Simulation summary

When trigonal CrGa$_{2}$S$_{4}$ (space group #164) (+0.75% biaxial strain in the (0001) plane) is calculated with rVV10, the magnetic moment per atom is 0.5 μ_B/atom.